Q: What does r²SCAN give for substitutional Sb on the As site in Rh2Ni2AsP [P4mm] (on 1 of 4 sublattice sites)?
A: The electronic density of states near the Fermi level (within about 0.4 eV) is 0.217 states/eV per atom.

Task: estimate the r²SCAN result for FeCo3B4 [Cm].
Answer: electronic density of states near the Fermi level (within about 0.4 eV) 0.448 states/eV per atom, degree of spin polarisation around EF -2.81 % and maximum local spin moment 1.292 μB

Q: What does OFR2 give for FeSi2 [P4/mmm]?
A: The electronic density of states near the Fermi level (within about 0.4 eV) is 0.423 states/eV per atom.

Q: What does PBEsol give for a neutral interstitial O atom in CaMg14Zr [P4/mmm] (supercell of 32 atoms)?
A: The electronic density of states near the Fermi level (within about 0.4 eV) is 0.559 states/eV per atom.

Q: What does optB88-vdW give for a neutral vacant Ta site (site 3 of 3) in Ta6Nb2CN3 [P2/m] (supercell of 24 atoms)?
A: The electronic density of states near the Fermi level (within about 0.4 eV) is 0.437 states/eV per atom.

Q: What does HSE06 give for Sc3Ir2Cu [Cmmm]?
A: The electronic density of states near the Fermi level (within about 0.4 eV) is 0.415 states/eV per atom.

Q: What does PBEsol give for neutral Pd on the Sn site in Pd8InSn2 [Immm] (supercell of 33 atoms)?
A: The electronic density of states near the Fermi level (within about 0.4 eV) is 0.480 states/eV per atom.

Q: What does HISS give for substitutional Sn on the Zr site (site 1 of 2) in Zr4C2TeSe [P-6m2] (on 1 of 16 sublattice sites)?
A: The electronic density of states near the Fermi level (within about 0.4 eV) is 0.217 states/eV per atom.

Q: What does PBEsol give for Au3Cu5 [Cmmm]?
A: The electronic density of states near the Fermi level (within about 0.4 eV) is 0.278 states/eV per atom.

Task: estimate the r²SCAN result for substitutional Mn on the Ru site in RuZnSn4 [I4/mcm] (on 1 of 4 sublattice sites) (remark: doubtful: the k-mesh, or the interpolation on it, may be too coarse).
Answer: electronic density of states near the Fermi level (within about 0.4 eV) 0.180 states/eV per atom

Q: What does PBEsol give for a neutral Hf vacancy (site 1 of 3) in Hf3TiNbN5 [R3m] (40-atom cell)?
A: The electronic density of states near the Fermi level (within about 0.4 eV) is 0.317 states/eV per atom.

Q: What does r²SCAN give for In4FeRu3Ga4 [Imm2]?
A: The electronic density of states near the Fermi level (within about 0.4 eV) is 0.437 states/eV per atom, the degree of spin polarisation around EF is 2.42 % and the maximum local spin moment is 2.097 μB.